Calculated properties

[PBEsol] TaSbO5 [I4mm, tetragonal]: lowest optical phonon at the zone centre (negative if imaginary) = -152.2 cm⁻¹
[PET-OMat-S (machine-learned potential)] InB4N4P [R3m, rhombohedral]: lowest optical phonon at the zone centre (negative if imaginary) = 53.82 cm⁻¹
[PBEsol] MgCdZn2S4 [Cm]: lowest optical phonon at the zone centre (negative if imaginary) = 50.39 cm⁻¹, mean electronic relative permittivity = 5.548, long-wavelength refractive index (mean over directions) = 2.355
[PBEsol] barium calcium titanium oxide (BaCaTi2O6) [Amm2, orthorhombic]: lowest optical phonon at the zone centre (negative if imaginary) = 94.29 cm⁻¹, mean electronic relative permittivity = 5.479, long-wavelength refractive index (mean over directions) = 2.341
[PBEsol] Li2SrGa2 [I4/mmm], +3% biaxial strain in the (001) plane, other dimensions held: lowest optical phonon at the zone centre (negative if imaginary) = 71.96 cm⁻¹
[PET-OMat-S (machine-learned potential)] L12 PtCu3, fixed PtNi3 cell: lowest optical phonon at the zone centre (negative if imaginary) = 151.2 cm⁻¹
[PET-OMat-S (machine-learned potential)] yttrium aluminum oxide (YAl3O6) [R3, rhombohedral]: lowest optical phonon at the zone centre (negative if imaginary) = 151.0 cm⁻¹
[PBEsol] ZB GaAs, under +1.5% shear between [110] and [001]: lowest optical phonon at the zone centre (negative if imaginary) = 261.1 cm⁻¹
[MACE-MPA-0 (machine-learned potential)] PbGeSSe [R3m]: lowest optical phonon at the zone centre (negative if imaginary) = 55.09 cm⁻¹
[PBEsol] scandium gallium carbide (ScGa3C3) [P-6m2, hexagonal]: lowest optical phonon at the zone centre (negative if imaginary) = 57.28 cm⁻¹
[PET-OMat-S (machine-learned potential)] cubic AlAs, under biaxial strain of -1% in the (001) plane: lowest optical phonon at the zone centre (negative if imaginary) = 350.9 cm⁻¹
[MACE-MPA-0 (machine-learned potential)] CoAgAl2 intermetallic [P4/mmm, tetragonal], +2% strain along [001], no Poisson relaxation: lowest optical phonon at the zone centre (negative if imaginary) = 73.79 cm⁻¹
[PET-OMat-S (machine-learned potential)] K3In3Bi2 intermetallic [P-6m2, hexagonal]: lowest optical phonon at the zone centre (negative if imaginary) = -34.59 cm⁻¹
[PET-OMat-S (machine-learned potential)] Co6Pd intermetallic [P-3m1, trigonal]: lowest optical phonon at the zone centre (negative if imaginary) = 31.88 cm⁻¹
[PBE] rocksalt HfC, under biaxial strain of +2% in the (001) plane: lowest optical phonon at the zone centre (negative if imaginary) = 373.7 cm⁻¹
[PBE+D3(BJ)] gray As, +2.4% strain along [1-100], no Poisson relaxation: lowest optical phonon at the zone centre (negative if imaginary) = 150.0 cm⁻¹
[r²SCAN] Sc4In3N7 [C2/m]: lowest optical phonon at the zone centre (negative if imaginary) = 138.7 cm⁻¹, mean electronic relative permittivity = 8.400, long-wavelength refractive index (mean over directions) = 2.898
[PBEsol] α-Li3N, under biaxial strain of -1% in the (0001) plane: lowest optical phonon at the zone centre (negative if imaginary) = -113.6 cm⁻¹
[PBEsol] RuNiAl2 intermetallic [P4/mmm, tetragonal], under uniaxial strain of -1.5% in the [100] direction: lowest optical phonon at the zone centre (negative if imaginary) = 169.2 cm⁻¹
[PBEsol] indium carbide (InC) [P6_3/mmc, hexagonal]: lowest optical phonon at the zone centre (negative if imaginary) = 66.40 cm⁻¹
[PET-OMat-S (machine-learned potential)] WRuN2 [P3m1]: lowest optical phonon at the zone centre (negative if imaginary) = 68.23 cm⁻¹
[EAM (force field)] Mg2Pd intermetallic [P6_222, hexagonal] (remark: doubtful: it relaxed to a cell whose proportions differ from the given one's by over 8%): lowest optical phonon at the zone centre (negative if imaginary) = 17.05 cm⁻¹
[PET-MAD-S 1.6 (machine-learned potential)] Mo2WSe9 [P-3m1]: lowest optical phonon at the zone centre (negative if imaginary) = -61.41 cm⁻¹
[PBEsol] wurtzite GaN [P6_3mc, hexagonal], under biaxial strain of +2% in the (0001) plane: lowest optical phonon at the zone centre (negative if imaginary) = 140.1 cm⁻¹, mean electronic relative permittivity = 6.022, long-wavelength refractive index (mean over directions) = 2.454 [observed: unstrained GaN (P63mc): refractive index = 2.33; unstrained GaN (wurtzite, P63mc): electronic permittivity = 5.4]
[MACE-MPA-0+D3(BJ) (machine-learned potential)] hafnium nickel germanide (HfNiGe) [F-43m, cubic], under biaxial strain of -2% in the (001) plane: lowest optical phonon at the zone centre (negative if imaginary) = 181.5 cm⁻¹
[PBE] gallium phosphide (GaP) [P6_3mc, hexagonal], fixed InP cell: lowest optical phonon at the zone centre (negative if imaginary) = 80.32 cm⁻¹
[PBE] YAlO3 [R-3c], +2.25% biaxial strain in the (0001) plane: lowest optical phonon at the zone centre (negative if imaginary) = 65.56 cm⁻¹
[revTPSS] CsBr2F [P4/mmm]: lowest optical phonon at the zone centre (negative if imaginary) = -78.07 cm⁻¹
[PBE] R8 Si [R-3], +1% biaxial strain in the (0001) plane: lowest optical phonon at the zone centre (negative if imaginary) = 134.0 cm⁻¹
[PBEsol] cobalt nickel silicide (Co2NiSi6) [P-3m1, trigonal], under biaxial strain of -1.2% in the (0001) plane: lowest optical phonon at the zone centre (negative if imaginary) = 107.9 cm⁻¹
[PBE] Mg2AsBr [R3m, rhombohedral], at p = 2 GPa: lowest optical phonon at the zone centre (negative if imaginary) = 47.40 cm⁻¹
[r²SCAN] CsCl-type AlNi, under biaxial strain of +4.5% in the (111) plane: lowest optical phonon at the zone centre (negative if imaginary) = 239.9 cm⁻¹